gaseous GeF4, name: germanium tetrafluoride by G0W0@ωB97X-D3(BJ)//ωB97X-D3(BJ) (remark: not checked against measurements) -> binding energy of occupied level 4 counted down from the HOMO, degenerate levels counted once 21.4 eV, binding energy of occupied level 5 counted down from the HOMO, degenerate levels counted once 37.9 eV, binding energy of occupied level 6 counted down from the HOMO, degenerate levels counted once 38.8 eV